Simulation summary

When monoclinic Cs4Mn3(AsF6)F9 in P2_1/m, #11 is calculated with r2SCAN+U, the formation energy per atom is -2.9 eV atom⁻¹.